First-principles data

formula & theory & remark & hole barrier [eV] \\
\hline
film of a-Al$_{0.9}$Si$_{0.1}$O$_{0.94}$N$_{0.4}$ on 4H-SiC & r2SCAN with hybrid band edges & a learned potential made the glass & 1.551 \\
crystalline Mo3TiC4 on amorphous ZrO2 with 7 O/nm² between them & r2SCAN with HSE06 band edges & a learned potential made the glass; doubtful & 3.542 \\
a-HfO$_2$ with a crystalline WZn metal gate & r2SCAN with HSE06 band edges & a learned potential made the glass; doubtful & 4.15 \\
a-ZrO$_2$ with a largely disordered AlBe metal gate, interfacial oxygen 2 nm⁻² & r2SCAN with HSE06 band edges & a learned potential made the glass; doubtful & 4.318 \\
monolayer Bi2Se3 on WSi2(110) & r2SCAN+rVV10 with HSE06 band edges & the sheet didn't stay whole; this method failed a lab check: a barrier's change between two contacts, against spectra & 1.597 \\
a-Al$_2$O$_3$ with a Re metal gate & r2SCAN with HSE06 band edges & a learned potential made the glass; doubtful & 4.014 \\
a-HfO$_2$ with a crystalline W metal gate, interfacial oxygen 4.5 nm⁻² & r2SCAN with HSE06 band edges & a learned potential made the glass; doubtful & 3.851 \\
film of a-AlO$_{0.6}$N$_{0.6}$ on 4H-SiC & r2SCAN with hybrid band edges & a learned potential made the glass & 1.218 \\